With PBEsol, we obtain for F diffusion along the coincidence interface of Mo(110) with Si-terminated 3C-SiC(111) (matched at 6:5 surface cells, rotated by 19.5°, SiC strained by 2.3% and 0.2%) (remark: the same calculation in r2SCAN missed its lab check; an idealized interface) a ΔE_sub of F relative to the most stable F state there of 0.08 eV and a relative energy of interstitial F, referenced to the most stable F state there of 0.00 eV.
With RPBE, we obtain for F diffusion along the Σ13 (31-40)[0001] symmetric tilt grain boundary in hcp Ru (remark: the same calculation in r2SCAN missed its lab check) a ΔE_sub of F relative to the most stable F state there of 0.00 eV, a ΔE(F_Ru–V_Ru) vs. the lowest-energy F configuration there of 0.86 eV and a relative energy of interstitial F, referenced to the most stable F state there of 0.17 eV.